DFT results

Compound; Symmetry; Theory; Result
gamma-Ge3N4; Fd-3m, no. 227; r2SCAN+rVV10; "maximum M2 (longitudinal acoustic mode) 6.23 10⁻¹⁵ s³/kg; highest value of the Brillouin figure n⁷p²/(ρv) 216 10⁻⁹ m² s/kg; mean refractive index change per unit pressure -5.76 10⁻³ per GPa; largest stress-optical coefficient 5.00 per TPa"
BeLiB; P2_1/m, no. 11; r²SCAN; electron-phonon resistivity at room temperature along the direction of highest conductivity 11.04 micro-ohm cm